Simulation summary

We ran r²SCAN on Sc2MoCr [P4mm] and found that its shear modulus is 43.0 GPa, its Young's modulus is 109 GPa, its Poisson ratio is 0.26, its density is 5.28 g/cm³, its hydrostatic bulk modulus is 75.7 GPa and its universal anisotropy index is 0.85.

We ran r²SCAN on CaLaPd$_{4}$In$_{2}$ [#187] and found that its plasma frequency is 4.90 eV, its rms Fermi velocity is 6.44 ×10⁵ m/s, its resistivity times mean free path is 13.8 ×10⁻¹⁶ Ω m², its lowest plasma frequency is 3.90 eV, its highest plasma frequency is 5.34 eV and its resistivity times mean free path along best axis is 11.8 ×10⁻¹⁶ Ω m².

When lithium tetraiodogallate [#14] is calculated with r2SCAN shifted to the HSE06 gap + SOC, the onset of direct absorption at 1 per μm is 3.31 eV, the computed onset above band gap is 0.19 eV, the onset of direct absorption at 10 per μm is 3.73 eV, the direct absorption at 589 nm is 0.00 per μm and the efficiency of an ideal solar cell 0.5 μm thick by direct absorption is 2.2 %.

We ran r2SCAN+U on RbCoTeO$_{6}$ [#149] and found that its field gradient Vzz (Rb) is -6.53 ×10²¹ V/m², its field gradient's asymmetry (Rb) is 0.00, its quadrupole coupling size (Rb) is 21.1 MHz, its highest NQR line (Rb) is 10.5 MHz, its field gradient Vzz (Co) is -15.8 ×10²¹ V/m² and its field gradient's asymmetry (Co) is 0.00.

We ran r²SCAN on Y$_{5}$AgAl$_{4}$ [#123] and found that its absorption of a small sphere in water (400 to 700 nm) is 14 μm²/μm³ and its absorption of a small sphere in water (700 to 1350 nm) is 3.7 μm²/μm³.

We ran HSE06 on Ba$_{2}$MgPoO$_{6}$ [#225] and found that its computed band gap is 2.02 eV.

When VMn$_{3}$Ir$_{4}$ [#47] is calculated with r²SCAN, the mean Bader basin volume (V) is 8.8 Å³, the mean Bader basin volume (Mn) is 9.6 Å³ and the mean Bader basin volume (Ir) is 17.9 Å³.

We ran r²SCAN on potassium heptafluorotantalate [#62] and found that its hole mass (along b) is 11 m_e.